Calculated properties

LuPO₄ (I4₁/a) was studied in r2SCAN meta-GGA, where its static dielectric constant equals 11.7.
Within r2SCAN+rVV10, NiAs-type MgTe (P63/mmc) is found to have a static dielectric constant of 17.6. Experiment gives MgTe (β, wurtzite, P63mc) a static permittivity of 6.1.